* MnPtNi2 in Pmmm, -0.5% uniaxial strain along [001]: GGA-PBE magnetic moment 1.2 μB/atom
* hexagonal MoVS₄ in P6̄m2, no. 187: DFT-LDA magnetic moment 0.0 μB/atom
* tetragonal Ni₅PtMn₂ in P4/mmm, no. 123: GGA-PBEsol magnetic moment 1.2 μB/atom
* monoclinic AlVBa₃O₆ in C2/c, no. 15: r²SCAN magnetic moment 0.2 μB/atom
* monoclinic Co₂Rb₂Cs₂O₅ in C2/c, no. 15: PBE+U magnetic moment 0.0 μB/atom
* CrMn2SbO6 in P21/c: r²SCAN magnetic moment 0.0 μB/atom
* rhombohedral manganese metagermanate in R3c, no. 161, -3.6% equibiaxial strain in (0001), other strain components zero: DFT-LDA magnetic moment 0.0 μB/atom
* orthorhombic FeW in Cmmm, no. 65, uniaxial [001] strain of -2%: revPBE magnetic moment 0.0 μB/atom
* westerveldite (iron arsenide), shear strain of +3.6% between the [001] and [100] directions: GGA-PBE magnetic moment 0.0 μB/atom
* trigonal VSSe in P3m1, no. 156: PBE+D3(BJ) magnetic moment 0.2 μB/atom
* orthorhombic VAsCl in Amm2, no. 38, -1.5% (100) biaxial strain: vdW-DF magnetic moment 0.0 μB/atom
* rhombohedral Co₃NiLi₂O₈ in R3m, no. 160, pressure: 4.5 GPa: GGA-PBE magnetic moment 0.1 μB/atom